Simulation summary

Al6As5Sb [P-4m2, No. 115]
functional: GFN1-xTB (tight binding)
remark: without LO-TO splitting
highest zone-center phonon frequency: 390 cm-1

CaCu2SiS4 [I-42m]
functional: SevenNet-0 (machine-learned potential)
bulk modulus: 60 GPa

MgY4Se7 [Cm], +1% uniaxial strain along [010]
functional: r²SCAN
remark: doubtful: this method may have relaxed the cell to another structure than the given one
lowest optical phonon at the zone centre (negative if imaginary): 27.72 cm⁻¹
mean electronic relative permittivity: 7.159

YMoO3 [Pnma, No. 62]
functional: PBEsol
remark: not the ground state; doubtful
volume: 11.5 Å³/atom

dolomite-type SrMgC2O6, +1% isotropic strain within the (0001) plane
functional: SevenNet-l3i5 (machine-learned potential)
energy relative to the unstrained cell: 1.309 meV/atom
mean in-plane stress, positive in tension: 1.751 GPa

Mg3Sc4Rh [P4/mmm, No. 123]
functional: SevenNet-l3i5 (machine-learned potential)
bulk modulus: 50 GPa

CdHg2Zn2S5 [R3m, No. 160]
functional: PBEsol
remark: without LO-TO splitting
highest zone-center phonon frequency: 329 cm-1

Zr2Co2Cu [Immm, No. 71]
functional: LDA
density of states within about 0.2 eV of the Fermi level: 0.926 states/eV per atom